DFT results

Within PBEsol+U, hexagonal CsMnBr3 (P63/mmc, no. 194) (+2% equibiaxial strain in (0001)) (remark: not the ground state) is found to have a calculated energy gap of 3.05 eV.
Within PBEsol, monoclinic Co2NiCu (P21/m, no. 11) (+1.5% strain applied along the [100] axis) is found to have an a-axis length of 4.354 angstrom, a b-axis lattice constant of 2.441 angstrom, a c of 8.142 angstrom, a density of 9.340 g cm⁻³, a mean NN distance of 2.431 angstrom and a shortest Co–neighbor distance in the first coordination shell of 2.420 angstrom.
Within PBEsol, orthorhombic ordered La2GeS0.5Se0.5 (Imma, no. 74) (Imma-type order, 62% pairs of dissimilar atoms) is found to have a G_VRH of 34.60 GPa, an aggregate Young's modulus Y (VRH) of 88.77 GPa, a highest Γ-point phonon frequency of the simulation cell of 211.2 1/cm, a relative energy vs. P2/m ordering of -17.88 meV atom⁻¹, a Poisson's ratio from the Hill-averaged bulk and shear moduli of 0.283 and an aggregate compressional wave velocity VP of 4.336 km s⁻¹.
Co5AlCu (I4mm) was studied in HSE06 (remark: doubtful: the run may have ended in a false, metastable or unconverged electronic or spin state), where its net spin moment equals 1.28 μB per atom.
tetragonal ordered Ba0.5Sr0.5Co2P4 (P4/mmm, no. 123) was studied in LAK, where its density of states within about 0.4 eV of the Fermi energy equals 0.531 states/eV per atom.
monoclinic CaFeOSe (P21, no. 4) was studied in r2SCAN, where its net spin moment equals 0.00 μB per atom.
triclinic C20H13Br2As (P-1, no. 2) was studied in rVV10, where its G_VRH equals 4.17 GPa, its aggregate Young's modulus Y (VRH) equals 11.25 GPa and its Poisson's ratio from the Hill-averaged bulk and shear moduli equals 0.348.
Within HSE06+D3, CFN (I4mm) (remark: without LO-TO splitting) is found to have a top zone-centre optical mode of 2452 1/cm.